According to HSE06, Zn on C's site in C (space group Fd-3m) (charge -1, spin 1/2, about C3v symmetry, nucleus: C with 4 C at 1.51 to 1.56 Å, 4.15 Å from the atom with the most spin, mean of 3 alike) has a ¹³C hyperfine A-tensor eigenvalue closest to zero of 1.79 MHz, an intermediate-magnitude principal value of the ¹³C hyperfine tensor of 2.17 MHz, a principal ¹³C hyperfine coupling constant of largest magnitude of 7.54 MHz and a core contribution to A_iso(¹³C) of -1.42 MHz.